When tetragonal AsAuKNaO$_{4}$ [I-4, #82] is calculated with DFT (PBEsol), the formation energy is -1.22 eV/atom.

We ran DFT-LDA on rhombohedral Al$_{2}$As$_{5}$Ga$_{3}$InP [R3, #146] (remark: doubtful: it includes the strain energy of another functional's geometry) and found that its formation energy is -0.36 eV/atom.